Computed values

Ca2Pt6As (C2/m) by r2SCAN -> volume-normalized absorption cross section of a small nanosphere in water (400–700 nm) 18 μm²/μm³, volume-normalized absorption cross section of a small nanosphere in water (700–1350 nm) 4.1 μm²/μm³
Ti6Sn2P (P-62m) by r2SCAN -> volume-normalized absorption cross section of a small nanosphere in water (400–700 nm) 15 μm²/μm³, volume-normalized absorption cross section of a small nanosphere in water (700–1350 nm) 4.3 μm²/μm³
La2Pd3ZnAl4 (P-4m2) by r2SCAN -> volume-normalized absorption cross section of a small nanosphere in water (400–700 nm) 28 μm²/μm³, volume-normalized absorption cross section of a small nanosphere in water (700–1350 nm) 5.2 μm²/μm³
Yb2Cu4As3 (P-62m) by r2SCAN -> volume-normalized absorption cross section of a small nanosphere in water (400–700 nm) 10 μm²/μm³, volume-normalized absorption cross section of a small nanosphere in water (700–1350 nm) 5.8 μm²/μm³